First-principles data

tetragonal ordered Ti0.5Zr0.5Cu (P4mm, #99); MACE-MPA-0 (machine-learned potential); enthalpy of formation: -0.1 eV per atom
trigonal Ba3STe2 (P-3m1, #164); PET-OMat-S (machine-learned potential); enthalpy of formation: -1.9 eV per atom
rhombohedral barium fluosilicate (BaSiF6) (R-3m, #166); PBEsol+D3(BJ) (remark: doubtful: it includes the strain energy of another functional's geometry); enthalpy of formation: -3.6 eV per atom [lab value: formation enthalpy -705.6 kcal/mol (298 K)]
monoclinic ordered Si0.5Ge2.5N4 (Cc, #9); DFT (LDA); enthalpy of formation: -0.6 eV per atom
monoclinic Y2O3 (C2/m); r²SCAN+D3(BJ)-ATM (remark: doubtful: it includes the strain energy of another functional's geometry); enthalpy of formation: -3.9 eV per atom [lab value: Y2O3 (cubic, Ia-3): formation enthalpy -455.4 kcal/mol (298 K)]
VPt2Al (Fm-3m); SevenNet-0 (machine-learned potential); enthalpy of formation: -0.6 eV per atom
tetragonal Cd2AsCl (I-42d, #122); r²SCAN+D3(BJ) (remark: doubtful: it includes the strain energy of another functional's geometry); enthalpy of formation: -0.5 eV per atom
Sn3PbTe4 (Pm-3m); DFT-HSE06; enthalpy of formation: -0.3 eV per atom
Ba4As (Pm-3m); SevenNet-0 (machine-learned potential); enthalpy of formation: -0.6 eV per atom
rhombohedral ordered MgS0.2Te0.8 (R3m, #160); DFT-r2SCAN; enthalpy of formation: -1.1 eV per atom
orthorhombic Ti-Rh-Pd-Cu compound TiRhPdCu (Pmmm, #47); rev-vdW-DF2 (remark: doubtful: it includes the strain energy of another functional's geometry); enthalpy of formation: -0.6 eV per atom
orthorhombic ordered Rb0.5K0.5AuSe0.5S0.5 (Amm2, #38); SCAN+rVV10; enthalpy of formation: -0.9 eV per atom
monoclinic ordered Ba0.5Ca0.5N2 (C2, #5); WC (remark: doubtful: it includes the strain energy of another functional's geometry); enthalpy of formation: -0.6 eV per atom
orthorhombic strontium gold copper germanide SrAu2CuGe (Imm2, #44); DFT (LDA) (remark: doubtful: it includes the strain energy of another functional's geometry); enthalpy of formation: -0.3 eV per atom
rhombohedral Mg2Cu3S4Te (R3m, #160); DFT-r2SCAN; enthalpy of formation: -0.6 eV per atom
trigonal calcium lanthanum palladium arsenide CaLaPd2As2 (P-3m1, #164); DFT (LDA) (remark: doubtful: it includes the strain energy of another functional's geometry); enthalpy of formation: -1.1 eV per atom
tetragonal lanthanum gold germanide LaAu2Ge2 (I4/mmm, #139); DFT-HSE06 (remark: doubtful: it includes the strain energy of another functional's geometry); enthalpy of formation: -0.7 eV per atom
tetragonal TiSi4C5 (I-4, #82); BLYP (remark: doubtful: it includes the strain energy of another functional's geometry); enthalpy of formation: -0.2 eV per atom
monoclinic Fr2Li3I4Br (C2/m, #12); DFT-PBEsol; enthalpy of formation: -1.5 eV per atom
rhombohedral BGa4P4Sb (R3m, #160); DFT-r2SCAN; enthalpy of formation: -0.2 eV per atom
rhombohedral potassium hexafluororuthenate(V) (KRuF6) (R-3, #148); SevenNet-l3i5 (machine-learned potential); enthalpy of formation: -2.2 eV per atom
hexagonal Ni-Ga-Zn compound Ni2GaZn (P6_3/mmc, #194); DFT-r2SCAN; enthalpy of formation: -0.2 eV per atom
orthorhombic potassium lithium tin telluride K2Li2SnTe4 (Fmm2, #42); DFT (LDA) (remark: doubtful: it includes the strain energy of another functional's geometry); enthalpy of formation: -0.8 eV per atom
trigonal aluminum phosphide Al2P (P-3m1, #164); r²SCAN+rVV10; enthalpy of formation: 0.2 eV per atom
hexagonal strontium phosphide SrP (P-6m2, #187); PET-OMat-S (machine-learned potential); enthalpy of formation: -1.0 eV per atom
Cs2KRbCa4Sb4 (I4mm); DFT-PBEsol; enthalpy of formation: -0.8 eV per atom
Ir3Zn (P-6m2); DFT-HSE06; enthalpy of formation: 0.0 eV per atom
monoclinic potassium lanthanum ruthenium oxide KLa2RuO6 (C2/m, #12); BLYP (remark: not the ground state; doubtful: it includes the strain energy of another functional's geometry); enthalpy of formation: -2.5 eV per atom
hexagonal hafnium telluride HfTe (P-6m2, #187); DFT (LDA); enthalpy of formation: -0.8 eV per atom
monoclinic ordered Cd0.25Hg0.5Mg0.25S (Cm, #8); DFT-r2SCAN; enthalpy of formation: -0.7 eV per atom
tetragonal LaNaOS (P4/nmm, #129); DFT-r2SCAN; enthalpy of formation: -2.6 eV per atom
tetragonal Ti-Ru-Al compound Ti4Ru3Al (P4/mmm, #123); PET-OMAD-S (machine-learned potential); enthalpy of formation: -0.6 eV per atom